Crystal, Symmetry, System, Functional, Remark, Result, observed
tetragonal HfTiMnAu, "P4mm, #99", -, GGA-PBEsol, -, lowest optical phonon frequency at Γ (imaginary shown as negative) 77.75 1/cm, -
trigonal MgYGaGe2, "P3m1, #156", -, r²SCAN, -, enthalpy of formation -0.55 eV atom⁻¹, -
orthorhombic NaIn2Br3, "Immm, #71", -, BLYP, -, harmonic mean of the directional hole effective masses 0.664 m0; Hill shear modulus 5.06 GPa; E_Hill 13.52 GPa; ν_VRH 0.335; longitudinal sound velocity vl (polycrystalline) 2.359 km/s, -
rhombohedral Ga2TeS, "R3m, #160", pressure: 1 GPa, r2SCAN+rVV10, -, volume per atom 25.1 Å³/atom, -
rhombohedral LiFeZrSnO6, "R3, #146", -, GGA-PBEsol, not the ground state, magnetization M 0.50 Bohr magnetons per atom, -
orthorhombic Sc2HfTe4, "Cmmm, #65", -, r²SCAN, -, unit-cell parameter a 8.387 Å; unit-cell parameter b 11.55 Å; c-axis length 4.062 Å; D_calc 6.574 g/cm³; average distance from each atom to its closest neighbor 2.901 Å; smallest first-neighbour distance of tellurium 2.887 Å, -
cubic TiMo2Pt, "F-43m, #216", -, DFT-LDA, -, volume per atom 15.0 Å³/atom, -
ScInY2N4, C2/m, -, AM05, -, computed Eg (direct) 1.377 eV, -
monoclinic SrTiO3, "P21/m, #11", -, GGA-PBEsol, -, static εr 10.1, SrTiO3 (Pm-3m): static permittivity 300 (microwave)
Ta2Nb3HfC6, P3m1, on the lattice of Ta2Nb3VC6, GGA-PBEsol, -, DOS near EF (about ±0.4 eV) 0.307 states/eV per atom, -
cubic RbNa2P, "Fm-3m, #225", -, MACE-MPA-0+D3(BJ) (machine-learned potential), -, lowest optical phonon frequency at Γ (imaginary shown as negative) 114.8 1/cm, -
cubic WV, "Pm-3m, #221", -, HSEsol, -, computed band gap Eg 0.00 eV, -